According to DFT-HSE06, a magnesium–hydrogen defect pair (Mg_C–H_i) in C (Fd-3m) (overall spin moment 2 μB when the defect charge is +1, 1 μB when it is 0) (remark: such values missed their lab check) has a free-to-bound emission linewidth at 0 K (electron capture in charge state +1) of 0.20 eV and a PL band width W(0 K) for hole capture by the 0 state of 0.22 eV. At the DFT-r2SCAN level, a substitutional iridium impurity at the aluminum site (IrAl) in w-AlN (overall spin moment 1 μB when the defect charge is -3, 0 μB when it is -4) (remark: an unsure charge correction; one charge would lose its carrier to a band; such values missed their lab check) shows a PL band width W(0 K) for hole capture by the -4 state of 0.41 eV. According to DFT-HSE06, F on O's site in monoclinic ZrO2 (P21/c) (on the O site with 3 Zr neighbours at a mean 2.09 Å, net spin 0 μB at charge +1 and 1 μB at charge 0) (remark: the host also self-traps holes; such values missed their lab check) has a PL band width W(0 K) for hole capture by the 0 state of 0.55 eV. According to HISS, N on O's site next to a vacancy of O in monoclinic HfO2 (P21/c) (on the O site with 4 Hf neighbours at a mean 2.20 Å and the O site with 4 Hf neighbours at a mean 2.20 Å, net spin 1 μB at charge 0 and 0 μB at charge -1, in a metastable form at charge 0) (remark: the host also self-traps holes; such values missed their lab check) has a PL band width W(0 K) for hole capture by the -1 state of 0.50 eV.